Calculated properties

Compound	Symmetry	Theory	Remark	Mixing energy relative to Sr$_{2}$Mg$_{2}$SiSn and Sr$_{2}$Mg$_{2}$GaSn in the P21/m structure [meV atom⁻¹]
monoclinic Sr$_{4}$Mg$_{4}$GaSiSn$_{2}$	Pm	HSE06 hybrid DFT	doubtful	-0.544